According to HSE06, the InSeO3F (100) surface in P21/m, #11 (8.4 Å film) has a calculated lowest direct bandgap of 4.250 eV.
At the r2SCAN+rVV10 level, Ba2SnBi2 in Cmc21 (remark: doubtful: the gap is so narrow that the bands may be crossed or inverted) shows a calculated lowest direct bandgap of 0.490 eV.
According to HSE12, the Mg2RuH6 (111) surface in Fm-3m, #225 (15.2 Å film) has a calculated lowest direct bandgap of 4.959 eV.
At the HSE06 level, the Ba2PdPH (010) surface in P21/m, #11 (4.4 Å film) shows a calculated lowest direct bandgap of 1.994 eV.